formula & space group & theory & remark & result \\
\hline
TlCaLaCl6 & P-31c & r2SCAN+rVV10 & - & atomic volume 32.6 A^3/atom \\
Hf2TiNi4Sb4 & I-42m & r2SCAN shifted to the HSE06 gap & - & refractive index perpendicular to the c axis at 589 nm 4.98; refractive index nc at 589 nm 4.68 \\
Pt2Ge & I4/mmm, no. 139 & r2SCAN & - & volume-normalised absorption cross-section of a small spherical particle in water over 400–700 nm 20 μm²/μm³; volume-normalised absorption cross-section of a small spherical particle in water over 700–1350 nm 4.9 μm²/μm³ \\
ordered PbZr0.2Ti0.8O3 & Cmm2, no. 35 & HSE06 & - & calculated band gap with SOC 3.17 eV \\
Ti2NbRh5 & Pbam, no. 55 & r2SCAN & - & average QTAIM atomic volume of Ti 9.3 Å3; average QTAIM atomic volume of Nb 12.2 Å3; average QTAIM atomic volume of Rh 17.5 Å3 \\
NiCoO3 & P-1, no. 2 & r2SCAN+U & - & shortest Co–O bond length 1.82 Å; shortest Ni–O bond length 1.97 Å \\
Hf2RhIn & P4/mmm & r2SCAN & - & volume scaling exponent of the magnetic moment 2.71; bulk modulus (K) 129 GPa \\
ordered Rb0.5Li0.5PrS2 & Cmcm, no. 63 & HSE06 & 4f levels left out & calculated smallest valence-to-conduction band separation at the same k-point 2.65 eV \\